{"formula": "orthorhombic GeNi(100) surface", "case": "t_film = 5.3 Å", "xc": "PBEsol", "work function [eV]": 4.52}
{"formula": "Sc3TiN4", "sg": "Pm-3m", "xc": "PBEsol", "lattice constant a [Å]": 4.390, "density [g/cm³]": 4.685, "mean distance to the nearest neighbour [Å]": 2.195, "mean distance from Ti to its 6 nearest neighbours [Å]": 2.195}
{"formula": "Ga3PSb2(010) surface", "sg": "Imm2", "case": "t_film = 6.2 Å", "xc": "r2SCAN", "electron affinity [eV]": 4.75}
{"formula": "AlBa2Sb", "case": "(010)-cut slab, ~10 Å thick, indexed on the ordered crystal's axes, outermost Sb replaced by P", "xc": "PBE", "computed band gap [eV]": 0.00}
{"formula": "LiSiNO", "sg": "Pca21", "xc": "r2SCAN", "computed band gap [eV]": 6.17}
{"formula": "NbTe4W", "sg": "Cm", "case": "2D sheet, 2-layer slab", "xc": "PBE+D3(BJ)", "cleavage energy [J/m²]": 0.69}
{"formula": "O5TaV(010) surface", "sg": "P2_1/m", "case": "t_film = 9.3 Å", "xc": "LDA", "remark": "doubtful: it includes the strain energy of another functional's geometry", "surface energy [J/m²]": 0.90}
{"formula": "monoclinic Ge2In2O7(110) surface", "case": "t_film = 15.9 Å", "xc": "PBEsol", "ionization potential [eV]": 7.21}
{"formula": "LaYO3", "sg": "P3m1", "case": "(11-20) surface, 5.7 Å film", "xc": "PBE", "ionization potential [eV]": 3.84}
{"formula": "IrO8Ru3", "sg": "P2/m", "xc": "PET-OMat-S (machine-learned potential)", "volume [Å³ per atom]": 10.7}
{"formula": "ZrSSe", "sg": "Imma", "case": "Cl substituting for Se, 1 in 8", "xc": "PBE", "substitution energy [eV]": -0.86}
{"formula": "BaCdPF", "sg": "P4/nmm", "case": "(100) surface, 13.1 Å film", "xc": "PBE+D3(BJ)", "ionization potential [eV]": 3.57}
{"formula": "AlInO6Sc2", "sg": "R3", "case": "Cd on the Al site, sublattice concentration 1/4", "xc": "PBEsol", "substitution energy [eV]": 6.83}
{"formula": "rutile O2Sn(100) surface", "sg": "P4_2/mnm", "case": "t_film = 9.5 Å", "xc": "PBEsol", "mean distance to the nearest neighbour [Å]": 2.033, "distance between the film's outermost nuclei [Å]": 9.277, "shortest distance between two atoms [Å]": 2.005}
{"formula": "ClCrO", "sg": "Pmmn", "case": "2D sheet, 1L", "xc": "rev-vdW-DF2", "electron affinity [eV]": 5.15}
{"formula": "Ga2PSb", "sg": "P-4m2", "case": "neutral Sb vacancy, 32-atom cell", "xc": "PBE", "mean outward shift of the defect site's first shell of neighbours [Å]": -0.460, "largest shift of a host atom [Å]": 0.673}
{"formula": "FeLiN", "sg": "P6_3mc", "xc": "PET-OMat-S (machine-learned potential)", "energy of formation [eV per atom]": -0.31}
{"formula": "Si2TiZr(100) surface", "sg": "Pmn2_1", "case": "t_film = 5.6 Å", "xc": "PBE", "mean distance to the nearest neighbour [Å]": 2.503, "distance between the film's outermost nuclei [Å]": 3.920, "shortest distance between two atoms [Å]": 2.396}
{"formula": "Ge2HfO8Ti", "sg": "Pm", "xc": "PBEsol", "energy of formation [eV per atom]": -2.39}
{"formula": "Mo4S3Se5", "sg": "Cm", "case": "neutral vacant Se site (site 2 of 5), 24-atom supercell", "xc": "HSE06@PBE", "computed widest gap near the Fermi level [eV]": 0.813, "computed gap between filled and empty levels [eV]": 0.813}
{"formula": "Ge2MoSi2W", "sg": "Cm", "xc": "PBE", "energy of formation [eV per atom]": -0.20}
{"formula": "CCrN3Ti3(010) surface", "sg": "Cm", "case": "t_film = 7.5 Å", "xc": "PET-OMat-S (machine-learned potential)", "surface energy [J/m²]": 2.52}
{"formula": "La4O3STe2", "sg": "C222", "xc": "PBEsol", "mean electronic relative permittivity": 7.670, "long-wavelength refractive index (mean over directions)": 2.769}
{"formula": "GaIn5Se6", "case": "2D sheet", "xc": "PBE+D3(BJ)", "remark": "doubtful", "ionization potential [eV]": 5.66}